DFT results

## amorphous Al-Hf-Si-O (cation ratio Al:Hf:Si = 76:15:9)
r²SCAN+rVV10 results
remark: a learned potential made the glass
phonon heat capacity Cv(500 K) in the harmonic approximation: 0.721 J/g·K
phonon heat capacity Cv(600 K) in the harmonic approximation: 0.759 J/g·K

## amorphous Ga22Se78
r²SCAN+rVV10 results
remark: a learned potential made the glass
phonon heat capacity Cv(100 K) in the harmonic approximation: 0.226 J/g·K
phonon heat capacity Cv(150 K) in the harmonic approximation: 0.270 J/g·K
phonon heat capacity Cv(200 K) in the harmonic approximation: 0.291 J/g·K
phonon heat capacity Cv(250 K) in the harmonic approximation: 0.302 J/g·K
phonon heat capacity Cv(300 K) in the harmonic approximation: 0.308 J/g·K
phonon heat capacity Cv(400 K) in the harmonic approximation: 0.315 J/g·K

## amorphous Si-S-Ge (36 at.% S and 25 at.% Ge, balance Si)
r²SCAN+rVV10 results
remark: a learned potential made the glass
phonon heat capacity Cv(500 K) in the harmonic approximation: 0.577 J/g·K
phonon heat capacity Cv(600 K) in the harmonic approximation: 0.588 J/g·K

## amorphous Co-B-Ta (23 at.% B and 5 at.% Ta, balance Co)
r²SCAN results
remark: a learned potential made the glass
phonon heat capacity Cv(100 K) in the harmonic approximation: 0.201 J/g·K
phonon heat capacity Cv(150 K) in the harmonic approximation: 0.285 J/g·K
phonon heat capacity Cv(200 K) in the harmonic approximation: 0.337 J/g·K
phonon heat capacity Cv(250 K) in the harmonic approximation: 0.371 J/g·K
phonon heat capacity Cv(300 K) in the harmonic approximation: 0.393 J/g·K
phonon heat capacity Cv(400 K) in the harmonic approximation: 0.420 J/g·K

## amorphous Se-Ge-S-Sb (29 at.% Ge, 22 at.% S and 12 at.% Sb, balance Se)
r²SCAN+rVV10 results
remark: a learned potential made the glass
phonon heat capacity Cv(500 K) in the harmonic approximation: 0.338 J/g·K
phonon heat capacity Cv(600 K) in the harmonic approximation: 0.341 J/g·K

## amorphous indium gallium tin hafnium oxide (In0.53Ga0.28Sn0.12Hf0.07O1.595)
r²SCAN+rVV10 results
remark: a learned potential made the glass
phonon heat capacity Cv(100 K) in the harmonic approximation: 0.166 J/g·K
phonon heat capacity Cv(150 K) in the harmonic approximation: 0.242 J/g·K
phonon heat capacity Cv(200 K) in the harmonic approximation: 0.301 J/g·K
phonon heat capacity Cv(250 K) in the harmonic approximation: 0.345 J/g·K
phonon heat capacity Cv(300 K) in the harmonic approximation: 0.377 J/g·K
phonon heat capacity Cv(400 K) in the harmonic approximation: 0.417 J/g·K

## amorphous Al61Si25Ti14 oxide
r²SCAN+rVV10 results
remark: a learned potential made the glass
phonon heat capacity Cv(500 K) in the harmonic approximation: 0.965 J/g·K
phonon heat capacity Cv(600 K) in the harmonic approximation: 1.02 J/g·K

## amorphous Fe-B-Mo (18 at.% B and 11 at.% Mo, balance Fe)
r²SCAN results
remark: a learned potential made the glass
phonon heat capacity Cv(500 K) in the harmonic approximation: 0.452 J/g·K
phonon heat capacity Cv(600 K) in the harmonic approximation: 0.460 J/g·K

## amorphous Ti51Al31Nb18 oxide
r²SCAN+rVV10 results
remark: a learned potential made the glass
phonon heat capacity Cv(100 K) in the harmonic approximation: 0.219 J/g·K
phonon heat capacity Cv(150 K) in the harmonic approximation: 0.362 J/g·K
phonon heat capacity Cv(200 K) in the harmonic approximation: 0.480 J/g·K
phonon heat capacity Cv(250 K) in the harmonic approximation: 0.571 J/g·K
phonon heat capacity Cv(300 K) in the harmonic approximation: 0.640 J/g·K
phonon heat capacity Cv(400 K) in the harmonic approximation: 0.732 J/g·K

## amorphous Si76N24 at 2.615 g/cm³
r²SCAN+rVV10 results
remark: a learned potential made the glass
phonon heat capacity Cv(100 K) in the harmonic approximation: 0.248 J/g·K
phonon heat capacity Cv(150 K) in the harmonic approximation: 0.410 J/g·K
phonon heat capacity Cv(200 K) in the harmonic approximation: 0.540 J/g·K
phonon heat capacity Cv(250 K) in the harmonic approximation: 0.639 J/g·K
phonon heat capacity Cv(300 K) in the harmonic approximation: 0.713 J/g·K
phonon heat capacity Cv(400 K) in the harmonic approximation: 0.812 J/g·K

## amorphous S-As-Ge (21 at.% As and 21 at.% Ge, balance S)
r²SCAN+rVV10 results
remark: a learned potential made the glass
phonon heat capacity Cv(500 K) in the harmonic approximation: 0.482 J/g·K
phonon heat capacity Cv(600 K) in the harmonic approximation: 0.488 J/g·K

## amorphous boron silicon calcium oxide (B0.37Si0.32Ca0.31O1.505)
r²SCAN+rVV10 results
remark: a learned potential made the glass
phonon heat capacity Cv(100 K) in the harmonic approximation: 0.305 J/g·K
phonon heat capacity Cv(150 K) in the harmonic approximation: 0.460 J/g·K
phonon heat capacity Cv(200 K) in the harmonic approximation: 0.585 J/g·K
phonon heat capacity Cv(250 K) in the harmonic approximation: 0.688 J/g·K
phonon heat capacity Cv(300 K) in the harmonic approximation: 0.773 J/g·K
phonon heat capacity Cv(400 K) in the harmonic approximation: 0.903 J/g·K

## amorphous hafnium silicon lanthanum titanium oxide (Hf0.54Si0.24La0.11Ti0.11O1.945)
r²SCAN+rVV10 results
remark: a learned potential made the glass
phonon heat capacity Cv(500 K) in the harmonic approximation: 0.412 J/g·K
phonon heat capacity Cv(600 K) in the harmonic approximation: 0.429 J/g·K

## amorphous Se-As-Te (16 at.% As and 6 at.% Te, balance Se)
r²SCAN+rVV10 results
remark: a learned potential made the glass
phonon heat capacity Cv(100 K) in the harmonic approximation: 0.224 J/g·K
phonon heat capacity Cv(150 K) in the harmonic approximation: 0.261 J/g·K
phonon heat capacity Cv(200 K) in the harmonic approximation: 0.279 J/g·K
phonon heat capacity Cv(250 K) in the harmonic approximation: 0.288 J/g·K
phonon heat capacity Cv(300 K) in the harmonic approximation: 0.293 J/g·K
phonon heat capacity Cv(400 K) in the harmonic approximation: 0.299 J/g·K

## amorphous tantalum titanium lanthanum oxide (Ta0.61Ti0.26La0.13O2.24)
r²SCAN+rVV10 results
remark: a learned potential made the glass
phonon heat capacity Cv(100 K) in the harmonic approximation: 0.146 J/g·K
phonon heat capacity Cv(150 K) in the harmonic approximation: 0.215 J/g·K
phonon heat capacity Cv(200 K) in the harmonic approximation: 0.269 J/g·K
phonon heat capacity Cv(250 K) in the harmonic approximation: 0.309 J/g·K
phonon heat capacity Cv(300 K) in the harmonic approximation: 0.340 J/g·K
phonon heat capacity Cv(400 K) in the harmonic approximation: 0.380 J/g·K

## amorphous Fe-B-Ge (23 at.% B and 6 at.% Ge, balance Fe)
r²SCAN results
remark: a learned potential made the glass
phonon heat capacity Cv(100 K) in the harmonic approximation: 0.231 J/g·K
phonon heat capacity Cv(150 K) in the harmonic approximation: 0.329 J/g·K
phonon heat capacity Cv(200 K) in the harmonic approximation: 0.390 J/g·K
phonon heat capacity Cv(250 K) in the harmonic approximation: 0.429 J/g·K
phonon heat capacity Cv(300 K) in the harmonic approximation: 0.454 J/g·K
phonon heat capacity Cv(400 K) in the harmonic approximation: 0.485 J/g·K

## amorphous B58Si24Y18 oxynitride with 43% N
r²SCAN+rVV10 results
remark: a learned potential made the glass
phonon heat capacity Cv(500 K) in the harmonic approximation: 0.887 J/g·K
phonon heat capacity Cv(600 K) in the harmonic approximation: 0.954 J/g·K

## amorphous Nb-Te-O (cation ratio Nb:Te = 11:89)
r²SCAN+rVV10 results
remark: a learned potential made the glass
phonon heat capacity Cv(500 K) in the harmonic approximation: 0.439 J/g·K
phonon heat capacity Cv(600 K) in the harmonic approximation: 0.452 J/g·K

## amorphous Ga-Sn-O (cation ratio Ga:Sn = 89:11)
r²SCAN+rVV10 results
remark: a learned potential made the glass
phonon heat capacity Cv(500 K) in the harmonic approximation: 0.563 J/g·K
phonon heat capacity Cv(600 K) in the harmonic approximation: 0.584 J/g·K

## amorphous As20Ge20Se33Te27
r²SCAN+rVV10 results
remark: a learned potential made the glass
phonon heat capacity Cv(100 K) in the harmonic approximation: 0.199 J/g·K
phonon heat capacity Cv(150 K) in the harmonic approximation: 0.234 J/g·K
phonon heat capacity Cv(200 K) in the harmonic approximation: 0.250 J/g·K
phonon heat capacity Cv(250 K) in the harmonic approximation: 0.259 J/g·K
phonon heat capacity Cv(300 K) in the harmonic approximation: 0.264 J/g·K
phonon heat capacity Cv(400 K) in the harmonic approximation: 0.270 J/g·K

## amorphous Co-Fe-Al-Nb (21 at.% Fe, 17 at.% Al and 12 at.% Nb, balance Co)
r²SCAN results
remark: a learned potential made the glass; some cells are partly ordered
phonon heat capacity Cv(500 K) in the harmonic approximation: 0.424 J/g·K
phonon heat capacity Cv(600 K) in the harmonic approximation: 0.428 J/g·K

## amorphous zinc germanium indium oxide (Zn0.5Ge0.3In0.2O1.4)
r²SCAN+rVV10 results
remark: a learned potential made the glass
phonon heat capacity Cv(100 K) in the harmonic approximation: 0.214 J/g·K
phonon heat capacity Cv(150 K) in the harmonic approximation: 0.303 J/g·K
phonon heat capacity Cv(200 K) in the harmonic approximation: 0.371 J/g·K
phonon heat capacity Cv(250 K) in the harmonic approximation: 0.421 J/g·K
phonon heat capacity Cv(300 K) in the harmonic approximation: 0.459 J/g·K
phonon heat capacity Cv(400 K) in the harmonic approximation: 0.508 J/g·K

## amorphous (Si0.7Ge0.3)O2
r²SCAN+rVV10 results
remark: a learned potential made the glass; the cells have voids
phonon heat capacity Cv(500 K) in the harmonic approximation: 0.816 J/g·K
phonon heat capacity Cv(600 K) in the harmonic approximation: 0.866 J/g·K

## amorphous Se-Ge-Sb (31 at.% Ge and 7 at.% Sb, balance Se)
r²SCAN+rVV10 results
remark: a learned potential made the glass
phonon heat capacity Cv(100 K) in the harmonic approximation: 0.214 J/g·K
phonon heat capacity Cv(150 K) in the harmonic approximation: 0.257 J/g·K
phonon heat capacity Cv(200 K) in the harmonic approximation: 0.277 J/g·K
phonon heat capacity Cv(250 K) in the harmonic approximation: 0.289 J/g·K
phonon heat capacity Cv(300 K) in the harmonic approximation: 0.295 J/g·K
phonon heat capacity Cv(400 K) in the harmonic approximation: 0.302 J/g·K